Simulation summary

compound & symmetry & case & theory & remark & result \\
\hline
FrAsH & C2/m & - & HSE06 hybrid DFT & - & theoretical largest energy gap near the Fermi level 0.996 eV; theoretical energy separation between the highest filled and lowest empty states 0.996 eV \\
cubic neodymium palladium sulfide NdPd3S4 & Pm-3n & point defect Vac_Nd⁰, 32-atom cell & vdW-DF2 & - & near-Fermi-level density of states (DOS, window half-width ≈ 0.4 eV) 0.746 states/eV per atom; spin polarisation in the vicinity of the Fermi level 10.32 %; total magnetic moment per cell 2.865 μB; largest atomic spin magnetic moment 2.919 μB \\
trigonal Ca3N2 (calcium nitride) & P-3m1 & (10-11) slab, 8.9 Å film & WC & - & electron affinity (EA) 0.34 eV \\
Pt2SSe3 & - & two-dimensional (2D) nanosheet & r2SCAN+rVV10 & doubtful & E_vac − E_VBM 6.20 eV \\
FeCo11Ni3Cu3 & Cm & close pair & r2SCAN meta-GGA & - & shortest Fe···Fe pair distance d_min 2.633 Å \\
manganese iron germanide Mn2FeGe & - & film with its surfaces parallel to the (110) planes, about 8 Å thick & r2SCAN meta-GGA & doubtful & work function φ 4.53 eV \\
tetragonal Ta2Rh2In intermetallic & I4/mmm & - & PET-OMat-S (machine-learned potential) & - & lowest zone-center optical phonon frequency (negative if imaginary) 88.16 cm⁻¹ \\
tetragonal TaPt9Cu2 intermetallic & P4/mmm & point defect Nb_Ta, 1 in 4 & PET-OMAD-S (machine-learned potential) & - & substitution energy E_sub 0.30 eV \\
L12 PdCu3 & - & - & DFT (PBEsol) & - & near-Fermi-level density of states (DOS, window half-width ≈ 0.4 eV) 0.406 states/eV per atom \\
rhombohedral AsP3 & R3m & - & r2SCAN+D3(BJ) & - & theoretical band gap 0.00 eV \\
monoclinic tin titanium oxide SnTiO3 & P21/m & - & DFT (PBEsol) & - & transverse acoustic velocity v_T in polycrystalline form 2.335 km/s; Debye characteristic temperature from elastic data 318.8 K \\
monoclinic Nb2Mo3S7Se3 & Cm & two-dimensional (2D) nanosheet, 2 layers & SOGGA & - & near-Fermi-level density of states (DOS, window half-width ≈ 0.2 eV) 0.292 states/eV per atom \\
orthorhombic VOF2 (vanadium oxydifluoride) & Imm2 & - & PBEsol+DMFT & - & long-time d-shell moment in the paramagnet (maximum over sites) 1.054 μB; maximum short-time (τ = 0) d-shell moment 1.561 μB \\
tetragonal RuCo2CuAl4 intermetallic & I4/mmm & (100) slab, 5.9 Å film & r2SCAN meta-GGA & - & work function φ 4.91 eV \\
tetragonal HfIrRhSn intermetallic & I-4m2 & point defect Fe_Ir, 12.5% Fe & HSE06 hybrid DFT & doubtful: the average over energy may be far from the value at the Fermi level itself, and can even change the other way & near-Fermi-level density of states (DOS, window half-width ≈ 0.4 eV) 0.173 states/eV per atom \\
AlB3N2P2 & Cm & - & rev-vdW-DF2 & - & optical transition energy (median) 5.609 eV \\